DFT results

[DFT (PBE)] Bi4PO4Cl (010) (No. 12), 3.9 Å thin film: mean distance to the nearest neighbour = 2.242 Å, distance between the film's outermost nuclei = 2.083 Å, shortest distance between two atoms = 2.065 Å
[DFT (PBEsol)] Al2NP (P3m1), (11-20) surface, 8.6 Å film: mean distance to the nearest neighbour = 1.979 Å, distance between the film's outermost nuclei = 8.028 Å, shortest distance between two atoms = 1.807 Å
[r2SCAN meta-GGA] B3Sb2As (100) (No. 44), 5.4 Å thin film: mean distance to the nearest neighbour = 2.119 Å, distance between the film's outermost nuclei = 4.112 Å, shortest distance between two atoms = 2.027 Å
[DFT (PBE)] GeBiSbTe3Se, sheet: mean distance to the nearest neighbour = 2.985 Å, height between the outermost atoms = 10.71 Å, lattice constant a = 4.268 Å, mean distance from Te to its 3 nearest neighbours = 3.020 Å, mean distance from Se to its 3 nearest neighbours = 2.889 Å